We ran PBEsol on an interstitial Co atom in tetragonal TiVC (space group I-42d) and found that its binding energy of one added Co atom is -0.83 eV, its volume that one added Co atom takes up is 6.8 Å³ and its change of the cell's net moment with one Co atom added is 0.00 μB.